KTl3Mo2O8 [P-3m1] / r2SCAN meta-GGA / mean Bader basin volume (K): 18.8 Å³ / mean Bader basin volume (Tl): 30.2 Å³ / mean Bader basin volume (Mo): 11.0 Å³ / mean Bader basin volume (O): 17.3 Å³
Ba<sub>3</sub>Ti<sub>2</sub>VO<sub>8</sub> [P-3m1] / r2SCAN+U / bulk modulus: 91 GPa